Calculated properties

When Si(OEt)4 adsorbed on bare Cu2O(111) (not dissociated, surface concentration 0.81E14 cm-2) is calculated with r2SCAN+rVV10, the d_min(O_ads-Cu_surf) is 1.89 Å, the d_min(Si_ads-O_surf) is 1.71 Å, the maximum change in Si–O bond length upon adsorption is 0.247 Å and the maximum change in C–O bond length upon adsorption is 0.018 Å.